DFT results

With DFT-HSE06, we obtain for neutral interstitial S in Sn$_3$TiS$_7$Se [R3m] (24 atoms per supercell, pure elements as reference) (remark: doubtful: it includes the strain energy of another functional's geometry) an E$_f$ of 1.04 eV.
With DFT-HSE06, we obtain for the (001) face of B-tantalum pentoxide (thickness t = 10.7 Å) an average distance from each atom to its closest neighbor of 1.855 Å, a film thickness (nucleus to nucleus) of 11.89 Å and a shortest interatomic distance of 1.727 Å.